Simulation summary

## ordered In₀.₂₅Al₀.₇₅As (space group P-43m), chromium at the indium position, chemically ordered alloy
r2SCAN results
distance from the Cr atom to its nearest neighbour, As (charge +1): 2.44 Å
displacement of the Cr atom from the lattice site (charge +1): 0.02 Å
distance from the Cr atom to its nearest neighbour, As (charge 0): 2.47 Å
displacement of the Cr atom from the lattice site (charge 0): 0.10 Å
distance from the Cr atom to its nearest neighbour, As (charge -1): 2.50 Å
displacement of the Cr atom from the lattice site (charge -1): 0.00 Å